Crystal	System	Method	Remark	Result
CF adsorbed on Ru(0001), with a full layer of H in fcc hollows	coverage 0.99 per nm², intact	vdW-DF2	at best metastable, as a reacted form is lower in r2SCAN+rVV10; a bond of the surface opens	length of the shortest adsorbate-to-surface C-Ru bond 2.04 Å
EtCpH adsorbed on Ru/Si-terminated CsCl-type RuSi(110)	EtCpH: 1-ethylcyclopentadiene	rev-vdW-DF2	-	d(C_ads–Ru_surf), shortest 2.29 Å; d_max(C-C) within the adsorbate 1.53 Å
CpH adsorbed on bare RuAl(110)	molecularly adsorbed at 1.00 per nm²	vdW-DF2	-	length of the shortest adsorbate-to-surface C-Ru bond 2.38 Å